{"compound": "NiIrAs2Se2", "space_group": "P21, #4", "system": "(100) facet, spin-restricted", "method": "r2SCAN", "E_surf [J/m²]": 0.84}
{"compound": "LiNiIn2", "space_group": "Fm-3m, #225", "system": "(110) facet, spin-restricted", "method": "r2SCAN+rVV10", "E_surf [J/m²]": 0.96}
{"compound": "CsRh6Al4Te2", "space_group": "P4/mmm, #123", "system": "(001) facet", "method": "r2SCAN", "E_surf [J/m²]": 0.24}
{"compound": "Ac3S4", "space_group": "I-43d, #220", "system": "(110) facet", "method": "r2SCAN", "E_surf [J/m²]": 0.74}
{"compound": "Hf9V11Si10", "space_group": "Pmm2, #25", "system": "(101) facet", "method": "r2SCAN", "E_surf [J/m²]": 2.72}
{"compound": "Li6WN4", "space_group": "P42/nmc, #137", "system": "(001) facet", "method": "r2SCAN", "E_surf [J/m²]": 1.09}
{"compound": "NaMoO3", "space_group": "Pnma, #62", "system": "(011) facet", "method": "r2SCAN", "E_surf [J/m²]": 1.24}
{"compound": "CoPt3Al4", "space_group": "Im-3m, #229", "system": "(211) facet", "method": "r2SCAN", "E_surf [J/m²]": 1.56}
{"compound": "SnO(SO4)", "space_group": "Pnna, #52", "system": "(100) facet", "method": "r2SCAN", "E_surf [J/m²]": 0.71}
{"compound": "Sc17Ti4Ta4C21", "space_group": "P-1, #2", "system": "(100) facet", "method": "r2SCAN", "E_surf [J/m²]": 1.98}
{"compound": "Y5TaWO12", "space_group": "P-1, #2", "system": "(02-1) facet", "method": "r2SCAN", "E_surf [J/m²]": 1.15}
{"compound": "ScW2Mo", "space_group": "P3m1, #156", "system": "(10-12) facet", "method": "r2SCAN", "E_surf [J/m²]": 2.70}